Ba4SrAu2S7O [Cm], (100) plane strained biaxially by +3% by DFT (PBEsol) -> softest optical mode frequency at q = 0 (negative if unstable) 45.00 cm-1
MnFe2Co [R-3m] by MEAM (force field) -> softest optical mode frequency at q = 0 (negative if unstable) 80.85 cm-1